[r²SCAN ΔSCF] low quartz (SiO2), sodium-tin pair (Na(i)–Sn(Si)), charge +1, atom: Sn with 4 O at 1.91 to 1.94 Å, part of the defect (remark: such values missed their lab check, which had only other elements): Sn 3d BE shift referenced to the tin-on-silicon defect with charge 0 = 0.94 eV, initial-state contribution to the Sn 3d core-level shift relative to substitutional Sn on the Si site in charge state 0 = 0.96 eV, core-hole screening contribution to the Sn 3d binding-energy shift with respect to substitutional Sn_Si with charge 0 = -0.02 eV
[transition-state theory on r²SCAN+rVV10] amorphous Si4O5N2, reaction Si-N + HBr → Si-Br + H-N of one molecule with one Si-N bond, at one 1.75 Å bond picked for a low transition state, with the attacked Si bonded to 2 O and 2 N, and the leaving N to 3 Si at angles of 115° and 129° to the bond (remark: not checked against measurements; a learned potential made the glass; the attacked bond doesn't fully break; no tunnelling or back reaction): log10 of the pre-exponential factor in s⁻¹ at 900 °C, including the zero-point contribution = 12.7